Calculations on a surface Ta atom (bonded to H and 3 N; level with the adsorbate-free surface's top heavy atom) beside reacted EtOH (split into C2H5O (on Ta) and H (on Ta)) on bare θ-TaN(0001), ending in Ta (surface coverage 1.12 nm⁻²) with r2SCAN ΔSCF on r2SCAN+rVV10 geometries (remark: its lab check passed, but had no case like this; the surface is metastable, as it has a lower form; other products may be lower) yield a core-level Ta 4f7/2 binding-energy shift (relative to the substrate's own line) of -0.94 eV, an initial-state part of the Ta 4f7/2 shift (relative to the substrate's own line) of -0.49 eV and a final-state (screening) part of the Ta 4f7/2 shift (relative to the substrate's own line) of -0.45 eV.